Simulation summary

DFT (PBEsol) run on BaLaTe2 (P4/mmm) finished: resistivity ρ at 300 K = 26.6 μΩ cm